According to GGA-PBE, Li4Mg2Ag8ZnCd (P2/m) has an average distance from Cd to its 8 nearest neighbors of 2.872 angstrom and an average distance from Zn to its 8 nearest neighbors of 2.745 angstrom.